crystal  symmetry  theory  modulus of elasticity in shear [GPa]  modulus of elasticity [GPa]
Al₆Fe₅  I4/mmm  r²SCAN  99  234
V₄Cu₃O₁₂  Im3̄  r²SCAN  127  325
Ti₅Ba₂O₉  P4/mmm  r2SCAN+rVV10  96  247
ZnY₄Te₃  Cmmm  r2SCAN+rVV10  34  86
1T-HfSe₂  P3̄m1  r2SCAN+D4  22  53
chalcopyrite CdSiAs₂  -  r2SCAN+rVV10  34  89
Sr2La2O5  Cmce  r²SCAN  47  124
Nb₄Sr₅O₁₅  P3̄c1  r2SCAN+rVV10  68  176